Simulation summary

Calculations on Ba2Mg2AsPH2 (P31m) with vdW-DF-cx (remark: doubtful: it includes the strain energy of another functional's geometry) yield an E_f of -0.9 eV atom⁻¹.

Calculations on Rb2TaF2Br4 (C2/m) with DFT (PBEsol) yield an E_f of -2.0 eV atom⁻¹.

With PET-MAD-S 1.6 (machine-learned potential), we obtain for NbS2H (R3m) (remark: doubtful: it includes the strain energy of another functional's geometry) an E_f of -0.9 eV atom⁻¹.

With vdW-DF2, we obtain for MgYIr4 (F-43m) an E_f of -0.6 eV atom⁻¹.